At the PBE level, a neutral Zn vacancy (VZn) in Zn2GeO4 (zinc germanate) [I-42d, tetragonal] (28-atom cell, from the pure elements) (remark: doubtful: it includes the strain energy of another functional's geometry) shows an E_f of 6.19 eV.
As measured, MgTe (P63mc) has a band gap of 3.49 eV (β, wurtzite, direct). At the LDA level, wurtzite magnesium telluride shows a calculated smallest direct gap of 2.031 eV.